DFT results

| compound | symmetry | case | method | remark | result |
|---|---|---|---|---|---|
| Na4GeO3 | Cc | - | DFT-PBEsol | - | mean electron mass 1.67 m_e |
| TaNbSSe₃ | P3m1, #156 | +3% biaxial strain in (0001), no Poisson relaxation | DFT-r2SCAN | doubtful | density of states within about 0.4 eV of the Fermi level 0.683 states/eV per atom |